DFT results

1. ordered Ta$_{2}$Ge$_{0.5}$Si$_{0.5}$, (101) slab, about 8 Å thick, with Pb for the outermost Ge: HSE06 computed electronic band gap 0.00 eV
2. Rh$_{8}$Pt, (110) slab, about 11 Å thick ({100} on the underlying cubic axes), with Au for the outermost Rh: LDA (VWN) computed electronic band gap 0.00 eV
3. Y2GeCl2 (R-3m), sheet, 1 layer: HSE12s computed electronic band gap 0.49 eV
4. Ga5AlN3Sb3 (Cm), (010) surface, 16.7 Å film: rev-vdW-DF2 computed electronic band gap 0.48 eV